Simulation summary

(101) face of alpha-cristobalite SiO<sub>2</sub> carrying 4.9 hydroxyls per square nanometre as single silanols, C atom (in C9H22N3, which has no bond to the surface; bonded to 3 H and N; one of 2 alike) of reacted N,N'-diisopropyl-N'',N''-dimethylguanidine (turned into C9H22N3 (with H from the slab, with no bond to the surface)), θ = 0.61 nm⁻²; PBEsol ΔSCF on r2SCAN+rVV10 geometries (remark: not checked against measurements; other products may be lower); core-level C 1s binding-energy shift (relative to C bonded to 3 H and N in gaseous Hguan, a mean over 2 such atoms): 0.47 eV
hydroxyl-covered monoclinic HfO<sub>2</sub>(-111) with OH densities of 2.3 nm⁻² (terminal) and 2.3 nm⁻² (bridging), C atom (in C5CrO5; bonded to O and Cr; C-O 1.15 Å, C-Cr 1.84 Å) of the adsorbed product of the step Cr(CO)6 → Cr(CO)5* + CO, θ = 0.76 nm⁻²; PBEsol ΔSCF on r2SCAN+rVV10 geometries (remark: not checked against measurements; the product may have lower forms; less sure, as electrons probably drifted into a level that the hole pulls down); C 1s binding energy shift relative to C bonded to O and Cr in gas-phase Cr(CO)<sub>6</sub>: -1.79 eV
bare (0001)-oriented β-Si<sub>3</sub>N<sub>4</sub> surface, C atom (in C4H9Si; bonded to 2 H and Si, and to Si of the surface; one of 3 alike) of reacted SiMe4 (split into C4H9Si (on Si) and 3 × H (on N)), θ = 0.67 nm⁻²; HSE06 ΔSCF on r2SCAN+rVV10 geometries (remark: not checked against measurements; the surface is metastable, as it has a lower form; other products may be lower); core-level C 1s binding-energy shift (relative to C bonded to 3 H and Si in gaseous SiMe4): -0.30 eV
N-incorporated SiO<sub>2</sub> on the polar surfaces of 4H-SiC, C atom (bonded to 3 Si at 1.79 to 1.83 Å; 0.0 Å from the defect's centre; 0.9 Å into the 4H-SiC from the interface at the C face (000-1) of 4H-SiC) at a C dangling bond (backed by three Si) (charge -1; 0.9 Å into the 4H-SiC from the interface at the C face (000-1) of 4H-SiC) in a stack; r2SCAN ΔSCF on HSE06 geometries (remark: atoms' shifts narrowly missed their lab check; one small model of the interface); ΔE<sub>B</sub>(C 1s) relative to the same atom in the defect-free system: -2.30 eV